First-principles data

We ran hybrid DFT (HSE06) on the (110) face of In2Ti2O7 (C2/m) (5.2 Å slab) and found that its mean distance to the nearest neighbour is 1.861 Å, its distance between the film's outermost nuclei is 4.253 Å and its shortest distance between two atoms is 1.793 Å.
We ran DFT (r2SCAN) on the (101) surface of Mg4YPt5 (P4/mmm) (9.8 Å film) and found that its mean distance to the nearest neighbour is 2.670 Å, its distance between the film's outermost nuclei is 8.775 Å and its shortest distance between two atoms is 2.564 Å.